polar orthorhombic (Pca21) Hf0.5Zr0.5O2 with Te on 3.12% of the cation sites, stress-free, one quasi-random Zr16Hf15TeO64 cell, single domain, axis 1 the long one and 3 along the polarization as counted from fluorite | r²SCAN (remark: not checked against measurements) | d33 piezoelectric coefficient: -1.4 pm/V | d31 piezoelectric coefficient: -3.9 pm/V | d32 piezoelectric coefficient: -2.0 pm/V | d15 piezoelectric coefficient: -3.5 pm/V | d24 piezoelectric coefficient: 7.4 pm/V | d33,f with in-plane substrate clamping, along c: -3.14 pm/V
wurtzite Al0.67Sc0.33N with Hf on 4.17% of the cation sites and C on 4.17% of the anion sites, stress-free, one quasi-random Al30Sc16Hf2C2N46 cell, single domain | HSE (remark: the same calculation in r2SCAN+rVV10 missed its lab check) | d33 piezoelectric coefficient: 29.1 pm/V | d31 piezoelectric coefficient: -10.0 pm/V | d15 piezoelectric coefficient: -1.7 pm/V | d33,f with in-plane substrate clamping, along c: 15.14 pm/V
wurtzite AlN with Nd on 33.3% of the cation sites, stress-free, one quasi-random Al32Nd16N48 cell, single domain | GGA-PBEsol (remark: the same calculation in r2SCAN+rVV10 missed its lab check) | d33 piezoelectric coefficient: 14.6 pm/V | d31 piezoelectric coefficient: -7.5 pm/V | d15 piezoelectric coefficient: -12.3 pm/V | d33,f with in-plane substrate clamping, along c: 7.35 pm/V
w-Ga₀.₇₅Sc₀.₂₅N:Y with Y at 8.33% of cation sites, stress-free, Ga₃₂Sc₁₂Y₄N₄₈ SQS supercell, one configuration, monodomain | r2SCAN+rVV10 (remark: this method missed its lab check) | d33 piezoelectric coefficient: 14.7 pm/V | d31 piezoelectric coefficient: -5.7 pm/V | d15 piezoelectric coefficient: -4.0 pm/V | d33,f with in-plane substrate clamping, along c: 8.62 pm/V
wurtzite AlN with O on 6.25% of the anion sites and compensating vacancies on 2.08% of the cation sites, stress-free, Al47N45O3 cell, single domain | HSE (remark: the same calculation in r2SCAN+rVV10 missed its lab check) | d33 piezoelectric coefficient: 5.5 pm/V | d31 piezoelectric coefficient: -2.4 pm/V | d15 piezoelectric coefficient: -2.8 pm/V | d33,f with in-plane substrate clamping, along c: 4.13 pm/V
wurtzite-type Al₀.₆₇Sc₀.₃₃N containing O at 6.25% of anion sites and charge-balancing cation vacancies at 2.08% of cation sites, stress-free, Al₃₁Sc₁₆N₄₅O₃ SQS supercell, one configuration, monodomain | GGA-PBEsol (remark: the same calculation in r2SCAN+rVV10 missed its lab check) | d33 piezoelectric coefficient: 26.3 pm/V | d31 piezoelectric coefficient: -9.2 pm/V | d15 piezoelectric coefficient: -2.7 pm/V | d33,f with in-plane substrate clamping, along c: 13.87 pm/V
polar orthorhombic (Pca21) ZrO₂ with Cd on 6.25% of the cation sites and compensating vacancies on 3.12% of the O sites, σ = 0, Zr₃₀Cd₂O₆₂ SQS (one configuration), monodomain, direction 1 = longest axis, direction 3 = +P defined from the fluorite structure | r2SCAN+rVV10 (remark: not checked against measurements) | d33 piezoelectric coefficient: -1.9 pm/V | d31 piezoelectric coefficient: -1.0 pm/V | d32 piezoelectric coefficient: -3.8 pm/V | d15 piezoelectric coefficient: -1.6 pm/V | d24 piezoelectric coefficient: 8.0 pm/V | d33,f with in-plane substrate clamping, along c: -3.52 pm/V
wurtzite GaN with Nd on 16.7% of the cation sites, stress-free, one quasi-random Ga40Nd8N48 cell, single domain | r²SCAN (remark: the same calculation in r2SCAN+rVV10 missed its lab check) | d33 piezoelectric coefficient: 5.2 pm/V | d31 piezoelectric coefficient: -2.6 pm/V | d15 piezoelectric coefficient: -5.2 pm/V | d33,f with in-plane substrate clamping, along c: 3.32 pm/V
w-Al₀.₆₇Sc₀.₃₃N:Y with Y at 16.7% of cation sites, stress-free, Al₂₄Sc₁₆Y₈N₄₈ SQS supercell, one configuration, monodomain | LDA (remark: the same calculation in r2SCAN+rVV10 missed its lab check) | d33 piezoelectric coefficient: 63.7 pm/V | d31 piezoelectric coefficient: -22.9 pm/V | d15 piezoelectric coefficient: -2.4 pm/V | d33,f with in-plane substrate clamping, along c: 22.32 pm/V
wurtzite AlN co-doped with Zn (8.33% of cation sites) and V (4.17% of cation sites), stress-free, Al₄₂Zn₄V₂N₄₈ SQS supercell, one configuration, monodomain | HSE (remark: the same calculation in r2SCAN+rVV10 missed its lab check) | d33 piezoelectric coefficient: 5.3 pm/V | d31 piezoelectric coefficient: -2.2 pm/V | d15 piezoelectric coefficient: -2.5 pm/V | d33,f with in-plane substrate clamping, along c: 3.93 pm/V
ferroelectric Pca21-phase HfO₂ with uncompensated V_O (4.69% of O sites), stress-free Hf₃₂O₆₁ cell, monodomain, 1 = long axis, 3 = polarization direction with fluorite as the nonpolar reference | GGA-PBEsol (remark: not checked against measurements) | d33 piezoelectric coefficient: -4.0 pm/V | d31 piezoelectric coefficient: -1.6 pm/V | d32 piezoelectric coefficient: -1.8 pm/V | d15 piezoelectric coefficient: -1.6 pm/V | d24 piezoelectric coefficient: 8.0 pm/V | d33,f with in-plane substrate clamping, along c: -5.16 pm/V
wurtzite Al₀.₇₅Sc₀.₂₅N co-doped with Ca (2.08% of cation sites) and Zr (2.08% of cation sites), stress-free, Al₃₄Sc₁₂ZrCaN₄₈ SQS supercell, one configuration, monodomain | r2SCAN+rVV10 (remark: this method missed its lab check) | d33 piezoelectric coefficient: 15.4 pm/V | d31 piezoelectric coefficient: -5.8 pm/V | d15 piezoelectric coefficient: -3.0 pm/V | d33,f with in-plane substrate clamping, along c: 9.17 pm/V
w-Al₀.₆₇Sc₀.₃₃N:B with B at 16.7% of cation sites, stress-free, Al₂₄Sc₁₆B₈N₄₈ SQS supercell, one configuration, monodomain | r2SCAN+rVV10 (remark: this method missed its lab check) | d33 piezoelectric coefficient: 21.3 pm/V | d31 piezoelectric coefficient: -7.4 pm/V | d15 piezoelectric coefficient: -1.8 pm/V | d33,f with in-plane substrate clamping, along c: 12.19 pm/V
wurtzite AlN with Ca on 8.33% of the cation sites and Ta on 4.17% of the cation sites, stress-free, one quasi-random Al42Ca4Ta2N48 cell, single domain | r2SCAN+rVV10 (remark: this method missed its lab check) | d33 piezoelectric coefficient: 8.1 pm/V | d31 piezoelectric coefficient: -3.2 pm/V | d15 piezoelectric coefficient: -3.2 pm/V | d33,f with in-plane substrate clamping, along c: 5.59 pm/V
polar orthorhombic (Pca21) Hf0.5Zr0.5O2 with Ce on 12.5% of the cation sites, stress-free, one quasi-random Hf14Zr14Ce4O64 cell, single domain, axis 1 the long one and 3 along the polarization as counted from fluorite | HSE (remark: not checked against measurements) | d33 piezoelectric coefficient: -1.9 pm/V | d31 piezoelectric coefficient: -4.2 pm/V | d32 piezoelectric coefficient: -1.8 pm/V | d15 piezoelectric coefficient: -3.7 pm/V | d24 piezoelectric coefficient: 6.7 pm/V | d33,f with in-plane substrate clamping, along c: -3.65 pm/V
Zr-doped wurtzite Zn₀.₆₇Mg₀.₃₃O with Zr on 4.17% of cation sites and charge-compensating vacancies on 4.17% of cation sites, stress-free, Zn₂₈Mg₁₆Zr₂O₄₈ SQS supercell, one configuration, monodomain | HSE (remark: the same calculation in r2SCAN+rVV10 missed its lab check) | d33 piezoelectric coefficient: 20.8 pm/V | d31 piezoelectric coefficient: -7.9 pm/V | d15 piezoelectric coefficient: -7.0 pm/V | d33,f with in-plane substrate clamping, along c: 10.46 pm/V